With DFT-HSE06, we obtain for In3Al3As5Sb (P3m1) a computed electronic band gap of 0.2 eV. Calculations on Cu4ZrSnS6 (Cm) with evGW0@r2SCAN yield a computed Eg (direct) of 0.527 eV.